DFT results

According to r2SCAN molecular dynamics, the recoil ejection of SiF(NH2) from the surface of β-Si3N4(0001):NH2,NH (6.0 and 6.0 nm⁻²) with 0.7 nm⁻² HF then added (kick along the outward normal to the group SiF(NH2) as a whole, which has 2 Si-N bonds to the surface and whose Si lies 1.57 Å below the highest atom, 1.50 nm² cell at 0 K) (remark: not checked against measurements; may be off, as the trajectory didn't conserve energy well) has an estimated outward kinetic energy of the ejected SiF(NH)(NH2) after a recoil of 13.35 eV of 0.28 eV.